Computed values

We ran DFT-r2SCAN on Hf-site Pb in TiHfCN (space group R3m) (1 in every 7 substituted) (remark: doubtful) and found that its substitution energy is 8.44 eV.